Simulation summary

With HSE06, we obtain for a neutral Ag(Cu) center (site 3 of 3) in Ag₂Cu₃NiSn₂ in Pm, No. 6 (32-atom cell) a density of states within about 0.4 eV of the Fermi energy of 0.276 states/eV per atom. Calculations on a (110) slab of Mn₂CoZn in P4mm, No. 99 (8.0 Å film) with MACE-MPA-0 (machine-learned potential) yield a surface energy σ of 1.76 J/m2. With r²SCAN, we obtain for Mg₂CoCu₃O₆ in Pm, No. 6 a net magnetization of 0.46 Bohr magnetons per atom. With PBEsol, we obtain for a S(P) center in CuAl₃P₂Se₂ in P4̄m2, No. 115 (1 in 8) a substitutional energy of 0.34 eV. With PET-OMat-S (machine-learned potential), we obtain for Ta substituting for Y (16-fold site) in YNi3 in C2/m (1 in 9) a substitutional energy of 0.98 eV. Calculations on a (001) slab of Ag₂ClF₂ in Fddd, No. 70 (9.5 Å film) with r²SCAN yield an average nearest-neighbor distance of 2.245 Å, a film thickness t from the outermost nuclear positions of 8.669 Å and a smallest interatomic separation of 2.088 Å. With r²SCAN, we obtain for a Sc(Sr) center in ordered Sr₀.₅Ca₀.₅Ag in P4/mmm, No. 123 (1 in 8) a substitutional energy of 0.46 eV. With r²SCAN, we obtain for TaMo₂C₂ in P4/mbm, No. 127 a density of states within about 0.4 eV of the Fermi energy of 0.553 states/eV per atom. With LDA, we obtain for a (101̄1) slab of Ni₃Sn₂ in R3̄m, No. 166 (17.6 Å film) an E_vac − EF of 4.67 eV. Calculations on Ta5WRu6 in Immm with HISS yield a computed band-gap energy of 0.00 eV. Calculations on Gd substituting for Y in Y2Pt3NiGe4 in C222 (1 in 6) with PBEsol yield a density of states within about 0.4 eV of the Fermi energy of 0.569 states/eV per atom, an electron spin polarization in an energy window around EF of -4.85 %, a net spin magnetisation per cell of 7.068 μB and a maximum site-projected spin moment of 6.990 μB. With r²SCAN, we obtain for In₃Ga₃AsSb₅ in P3m1, No. 156 a length of lattice vector a of 4.443 Å and a c-axis lattice parameter of 21.81 Å. With WC, we obtain for a Te(Br) center (6-fold site) in bromide of Millon's base (Hg₂NBr) (1 in 8) a net spin magnetisation per cell of 0.993 μB and a maximum site-projected spin moment of 0.728 μB. Calculations on a (100) slab of ordered AgIn₀.₅Ga₀.₅SeTe in C2, No. 5 (6.2 Å film) with HSE06 (remark: doubtful: the cells may differ in a second way, such as a distortion that only some of them made, so their differences needn't come from the stated change) yield a VBM depth below vacuum of 5.80 eV. With r2SCAN+rVV10, we obtain for Te substituting for Se in a sheet of Mg2SeI2 (1 in 7) a conduction band minimum below the vacuum level of 3.32 eV. Calculations on Cl substituting for O (site 3 of 3) in LiMgInO3 in Imm2 (1 in 15) with r²SCAN yield a computed largest spacing between adjacent energy levels near the Fermi level of 2.906 eV and a computed HOMO-LUMO gap of 0.000 eV. Calculations on Ni₂CuAl₂ in P3m1, No. 156 with SevenNet-l3i5 (machine-learned potential) yield an average volume per atom of 13.5 A^3/atom. Calculations on a (001) slab of Ti₂VC₂ in C2/m, No. 12 (22.1 Å film) with PBEsol yield an E_vac − EF of 3.06 eV. Calculations on a (110) slab of Mn₂Ga₃ in P4/m, No. 83 (8.5 Å film) with r²SCAN yield a net magnetization of 1.44 Bohr magnetons per atom. With r2SCAN+D3(BJ), we obtain for a Br(S) center (site 1 of 3) in orpiment (As₂S₃) (1 in 24) a substitutional energy of 0.82 eV. Calculations on a neutral Mgᵢ center in MgZr₃ in Pmmn, No. 59 (32-atom cell) with r²SCAN yield a max. displacement of host atoms of 0.863 Å. Calculations on a (0001) slab of CrSi2-type NbGe₂ (11.3 Å film) with HSE06 yield a computed band-gap energy of 0.00 eV. As measured, bulk NbGe2 (CrSi2 type, P6222) has a band gap of 0 eV (metallic, no gap). Calculations on a neutral V(Sb) center (4-fold site) in Ca₂Pd₄ZnSb₃ in P4̄m2, No. 115 (30-atom cell, from the pure elements) with PET-OMAD-S (machine-learned potential) yield a defect formation enthalpy ΔHf of 1.91 eV. With r²SCAN, we obtain for MgPt₂Ga₂ in Pmmn, No. 59 a unit-cell parameter b of 4.297 Å, a crystallographic density Dx of 11.00 g/cm^3, an average nearest-neighbor distance of 2.595 Å and a mean separation ⟨d⟩ between gallium and its 4 closest neighbors of 2.583 Å.